DFT results

Formula, Case, Method, Remark, "Core-level Si 2p3/2 binding energy (from the vacuum level of the adsorbate-free surface, calibrated to one measured line) [eV]", Core-level Si 2p3/2 binding-energy shift (relative to the substrate's own line) [eV]
p(2×2) asymmetric-dimer reconstruction of clean Si(100), "surface Si atom (bonded to 3 Si, and to O of the adsorbate; 0.3 Å below the adsorbate-free surface's top heavy atom; one of 2 alike) beside reacted acetylacetone (enol) (split into C5H7O (on Si) and OH (on Si)), adsorbed at an areal density of 0.85/nm²", PBEsol ΔSCF on r2SCAN+rVV10 geometries, other products may be lower, 105.07, 0.73
amorphous SiO2 with 2.1 OSiMe3 and 2.1 OH per nm², "surface Si atom (bonded to O and 2 C, and to O of the adsorbate; 1.2 Å below the adsorbate-free surface's top heavy atom) beside reacted HCOOH (turned into C2H5O2 (with CH3 from the slab, on Si)), adsorbed at an areal density of 0.69/nm²", HSE06 ΔSCF on r2SCAN+rVV10 geometries, "its lab check passed, but had no case like this; one small patch, and a learned potential made the glass; the surface is metastable, as it has a lower form; other products may be lower", 106.29, -2.13